DFT results

According to rev-vdW-DF2, F adatom on Mo(110) precovered with 6.2 I atoms per nm² (slab cell with a surface area of 1.12 nm²) has a net Bader charge on the adsorbate of -0.72 e, a work function change on adsorption of 0.04 eV and a highest harmonic wavenumber of the adsorbate of 391 cm-1.
According to rev-vdW-DF2, Ru(10-15) with adsorbed CCOH has a net Bader charge on the adsorbate of -0.73 e, a work function change on adsorption (one adsorbate per 1.35 nm²) of -0.03 eV and a highest harmonic wavenumber of the adsorbate of 3507 cm-1.
At the rev-vdW-DF2 level, Rh(acac)3 adsorbed on Si-precovered Rh(111) (15.9 Si/nm²) (1.57 nm² cell, acac: acetylacetonate) shows a net Bader charge on the adsorbate of 0.03 e, a work function change on adsorption of -0.53 eV and a highest harmonic wavenumber of the adsorbate of 3110 cm-1.
According to r2SCAN+rVV10, EtNH2 adsorbed on hydroxylated monoclinic HfO2(-111), with 2.3 terminal OH and 2.3 bridging OH per nm² (non-dissociative adsorption, θ = 0.76 nm⁻²) has a net Bader charge on the adsorbate of 0.07 e and a vacuum level shift on adsorption of -0.51 eV.
At the r2SCAN+rVV10 level, atomic S adsorbed on amorphous Al2O3 with 7.2 OH per nm² (coverage 0.90 per nm²) (remark: one small patch, and a learned potential made the glass; the surface is metastable, as it has a lower form; at best metastable, as a reacted form is lower in r2SCAN+rVV10) shows a net Bader charge on the adsorbate of -0.18 e, a vacuum level shift on adsorption of 0.38 eV and a magnitude of the adsorbate's Hirshfeld spin moment of 0.00 μB.
According to rev-vdW-DF2, NH2NH adsorbed on Ir(111) has a net Bader charge on the adsorbate of -0.12 e, a work function change on adsorption (one adsorbate per 1.03 nm²) of -1.24 eV and a highest harmonic wavenumber of the adsorbate of 3364 cm-1.
According to rev-vdW-DF2, Mo(NH)Cl5 adsorbed on the Mo/N-terminated (001) surface of β-Mo2N (remark: some starts fell apart, so it may be short-lived) has a net Bader charge on the adsorbate of -1.54 e, a work function change on adsorption (one adsorbate per 1.08 nm²) of 1.67 eV and a highest harmonic wavenumber of the adsorbate of 3333 cm-1.
According to r2SCAN+rVV10, BuNH2 adsorbed on amorphous SiO2 with 4.1 F per nm² (coverage 0.69 per nm², intact) (remark: distant slab atoms move, so it may depend on the cell's size; one small patch, and a learned potential made the glass; the surface is metastable, as it has a lower form) has a net Bader charge on the adsorbate of 0.09 e and a vacuum level shift on adsorption of -0.55 eV.
According to r2SCAN+rVV10, NF3 on pristine TiN(111) with an outermost Ti layer (non-dissociative adsorption, θ = 1.08 nm⁻²) (remark: the slab's magnetism is unchecked; the slab's magnetism is probably much exaggerated; at best metastable, as a reacted form is lower in r2SCAN+rVV10) has a net Bader charge on the adsorbate of -0.32 e, a work function change on adsorption of -0.11 eV and a magnitude of the adsorbate's Hirshfeld spin moment of 0.14 μB.
At the r2SCAN+rVV10 level, CO on a Si(100)-(2×1) slab whose dimer atoms each carry one F (non-dissociative adsorption, θ = 0.85 nm⁻²) (remark: at best metastable, as a reacted form is lower in r2SCAN+rVV10) shows a net Bader charge on the adsorbate of 0.02 e and a vacuum level shift on adsorption of -0.07 eV.